Within PBE0-D3(BJ)//ωB97X-D3(BJ), the gas-phase dissociative ionization e⁻ + Si2Br6 → SiBr3⁺ + SiBr3 + 2 e⁻ (parent molecule: hexabromodisilane) (remark: not checked against measurements) is found to have a thermochemical threshold E<sub>th</sub>(0 K) of 10.72 eV.
Within CCSD(T)//ωB97X-D3(BJ), the gas-phase dissociative electron attachment e⁻ + Cu(allyl) → Cu⁻ + allyl (remark: not checked against measurements) is found to have a thermochemical threshold E<sub>th</sub>(0 K) of 0.71 eV.
the electron-induced heterolytic cleavage SiH<sub>3</sub>(OCH<sub>2</sub>CF<sub>3</sub>) → SiH<sub>2</sub>(OCH<sub>2</sub>CF<sub>3</sub>)⁺ + H⁻ with isomerization of the cation in the gas phase was studied in ωB97M-V//ωB97X-D3(BJ) (remark: not checked against measurements), where its thermochemical threshold E<sub>th</sub>(0 K) equals 9.56 eV.
the CrF<sub>2</sub>⁻ + O dissociation channel of electron attachment to an isolated CrOF<sub>2</sub> molecule was studied in r²SCAN-D4//ωB97X-D3(BJ) (remark: not checked against measurements), where its thermochemical threshold E<sub>th</sub>(0 K) equals 3.80 eV.
the ReO<sub>2</sub>Br + O⁻ channel of DEA to gaseous ReO<sub>3</sub>Br was studied in ωB97M-V//ωB97X-D3(BJ) (remark: not checked against measurements), where its thermochemical threshold E<sub>th</sub>(0 K) equals 4.23 eV.
the gas-phase dissociative ionization e⁻ + Al(SiMe3)Cl2 → AlCl2⁺ + SiMe3 + 2 e⁻ was studied in PBE0-D3(BJ)//ωB97X-D3(BJ) (remark: not checked against measurements), where its thermochemical threshold E<sub>th</sub>(0 K) equals 10.93 eV.
Within CCSD(T)//ωB97X-D3(BJ), the gas-phase dissociative electron attachment e⁻ + AlCl2(SMe) → AlCl(SMe)⁻ + Cl (remark: not checked against measurements) is found to have a thermochemical threshold E<sub>th</sub>(0 K) of 2.89 eV.
Within PBE0-D3(BJ)//ωB97X-D3(BJ), the gas-phase dissociative electron attachment e⁻ + MgCl(NMe2) → MgCl⁻ + NMe2 (remark: not checked against measurements) is found to have a thermochemical threshold E<sub>th</sub>(0 K) of 1.11 eV.
the gas-phase DI process e⁻ + PH<sub>2</sub>(NCO) → 2e⁻ + PH<sub>2</sub>⁺ + NCO was studied in r²SCAN-D4//ωB97X-D3(BJ) (remark: not checked against measurements), where its thermochemical threshold E<sub>th</sub>(0 K) equals 13.55 eV.
the gas-phase dissociative ionization e⁻ + MeN=CH2 → H2CN⁺ (rearranged) + CH3 + 2 e⁻ (parent molecule: N-methylmethanimine) was studied in B2GP-PLYP-D3(BJ)//ωB97X-D3(BJ) (remark: this method's mean absolute error is over its lab check's limit), where its thermochemical threshold E<sub>th</sub>(0 K) equals 10.34 eV.
Within PBE0-D3(BJ)//ωB97X-D3(BJ), the gas-phase ion-pair formation e⁻ + SiF3(dmp) → SiF3⁻ + dmp⁺ (rearranged) + e⁻ (dmp: 3-dimethylaminopropyl) (remark: not checked against measurements) is found to have a thermochemical threshold E<sub>th</sub>(0 K) of 6.97 eV.
Within r²SCAN-D4//ωB97X-D3(BJ), the gas-phase ion-pair formation e⁻ + GaCl2(dmae) → GaCl(dmae)⁺ + Cl⁻ + e⁻ (dmae: 2-dimethylaminoethoxo) (remark: not checked against measurements) is found to have a thermochemical threshold E<sub>th</sub>(0 K) of 7.09 eV.